Crystal; Symmetry; System; Theory; Remark; Result
Sn₄Pt; Ccce, no. 68; (001) slab, 9.8 Å thick layer; PBE; -; density of states within about 0.2 eV of the Fermi energy 0.538 states/eV per atom
BaRh2AsP; I4mm; (100) surface, 7.9 Å film; PW91; -; density of states within about 0.2 eV of the Fermi energy 0.340 states/eV per atom
ordered W₀.₅Mo₀.₅N; Imm2, no. 44; (100) slab, 7.2 Å thick layer; PBE; -; density of states within about 0.2 eV of the Fermi energy 0.646 states/eV per atom
SnMo₃; P6₃/mmc, no. 194; -; PBE; -; density of states within about 0.2 eV of the Fermi energy 0.642 states/eV per atom
ZnAg₃; Pm3̄m, no. 221; -; PBE; -; "density of states within about 0.2 eV of the Fermi energy 0.267 states/eV per atom; mean Fermi velocity ⟨vF⟩ 12.40 10⁵ m/s"
CoWP; Pnma; (100) surface, 11.6 Å film; rev-vdW-DF2; -; density of states within about 0.2 eV of the Fermi energy 0.785 states/eV per atom
ordered TiSi₀.₅Ge₀.₅; C2/m, no. 12; (010) slab, 7.3 Å thick layer; PW91; -; density of states within about 0.2 eV of the Fermi energy 0.797 states/eV per atom
Cd₃Ca; Pm3̄m, no. 221; (111) slab, 10.5 Å thick layer; r2SCAN; -; density of states within about 0.2 eV of the Fermi energy 0.554 states/eV per atom
MoW₂; Fmmm, no. 69; (010) slab, 6.7 Å thick layer; PBEsol; -; density of states within about 0.2 eV of the Fermi energy 0.973 states/eV per atom
Sr2CuO2I2; I4/mmm; sheet, 2 layers; LDA; doubtful; density of states within about 0.2 eV of the Fermi energy 0.172 states/eV per atom
MoTe2; P21/m; sheet, 1 layer; rev-vdW-DF2; -; density of states within about 0.2 eV of the Fermi energy 0.258 states/eV per atom
MoTaCN; P6̄m2, no. 187; (112̄0) slab, 5.8 Å thick layer; r2SCAN; -; density of states within about 0.2 eV of the Fermi energy 0.461 states/eV per atom
CoFe; -; (11-20) film, about 9 Å thick; LDA; doubtful: a missing or small moment may come from starting with too little spin, or none; density of states within about 0.2 eV of the Fermi energy 2.492 states/eV per atom
chromium diantimonide (CrSb₂); Pnnm, no. 58; (010) slab, 13.8 Å thick layer; PBEsol; not the ground state; "density of states within about 0.2 eV of the Fermi energy 0.759 states/eV per atom; spin polarisation near the Fermi level 11.90 %; largest local spin magnetic moment μ_spin 3.390 μB"
TaGeSi; C2, no. 5; (001) slab, 6.7 Å thick layer; PBE; -; density of states within about 0.2 eV of the Fermi energy 0.768 states/eV per atom
Ni2Cu2Al3; C2/m; -; LDA; -; density of states within about 0.2 eV of the Fermi energy 0.391 states/eV per atom
fluorite-type cobalt disilicide; Fm3̄m, no. 225; (111) slab, 12.3 Å thick layer; PBE; -; density of states within about 0.2 eV of the Fermi energy 0.517 states/eV per atom
TaNbW2Mo2; Amm2; (010) surface, 6.8 Å film; PBEsol; -; density of states within about 0.2 eV of the Fermi energy 0.915 states/eV per atom
fluorite-type nickel disilicide; -; (110) slab, 7.7 Å thick layer; PBE; -; density of states within about 0.2 eV of the Fermi energy 0.250 states/eV per atom
NiFeB₂; Pmn2₁, no. 31; -; RPBE; doubtful; density of states within about 0.2 eV of the Fermi energy 0.289 states/eV per atom
IrO2; P42/mnm; (001) surface, 4.8 Å film; PBE; -; density of states within about 0.2 eV of the Fermi energy 1.077 states/eV per atom
Al₄AuPd; R3̄m, no. 166; (112̄0) slab, 8.5 Å thick layer; PBE; -; density of states within about 0.2 eV of the Fermi energy 0.440 states/eV per atom
MoTiS₄; Pm, no. 6; freestanding sheet, 2-layer-thick film; PBEsol; -; density of states within about 0.2 eV of the Fermi energy 0.552 states/eV per atom
TaNb3V2C6; C2/m; (100) surface, 9.2 Å film; r2SCAN; -; density of states within about 0.2 eV of the Fermi energy 0.427 states/eV per atom